With r2SCAN+rVV10, we obtain for the reaction AsH2* → AsH* + H* (decomposition of an adsorbed fragment; the group's H moves to a surface Ge atom that is two bonds from its site, and its As atom bonds to a surface Ge atom that is two bonds from its site) at the two atoms of one dimer (Ge-AsH2 and Ge-H) on otherwise clean 1 ML Ge/Si(001)-(2×1) (2.36 nm² cell) (remark: this method missed its lab check on barriers; a bare dimer is flat rather than buckled in some state; a spin crossing wasn't calculated; a state with two lone dangling bonds may have a lower, spin-polarized form; its electronic state is in doubt) an activation barrier of 0.83 eV and a reverse barrier of 0.85 eV. With rev-vdW-DF2//r2SCAN+rVV10, we obtain for the reaction InMe2* → InMe* + Me* (further dissociation; following InMe3 → InMe2* + Me*; the grafted In is bonded to two O of the surface) on bare wurtzite ZnO(10-10) (1.34 nm² cell) (remark: not checked against measurements) an activation barrier of 0.58 eV.